Simulation summary

* the aqueous conversion of [MnCl(OH)(H2O)4] (octahedral, sextet) to [MnCl(OH)(H2O)2] (tetrahedral, sextet), balanced by liquid water: LC-ωPBE-D3(BJ)/SMD//B3LYP-D4 with no outer waters (remark: not checked against measurements; a structure keeps a stray imaginary mode) Gibbs energy change under standard-state conditions at 25 °C -26.0 kJ mol⁻¹